Calculated properties

Calculations on Se substituting for P (3-fold site) in VNiP (P-62m) (1 in 9) with DFT-r2SCAN yield a lattice constant a of 5.824 Å, a lattice constant c of 3.560 Å, a mean distance from the doped site to its 3 nearest neighbours of 2.270 Å and a change in volume per atom of 1.438 %.
Calculations on a Sn atom occupying a Fe lattice site (SnFe) in monoclinic iron(III) arsenate (No. 5) (1/4 substitution) with DFT-PBEsol yield a lattice constant a of 7.443 Å, a lattice constant b of 7.868 Å, a lattice constant c of 5.261 Å, a mean distance from the doped site to its 4 nearest neighbours of 1.965 Å and a change in volume per atom of -0.802 %.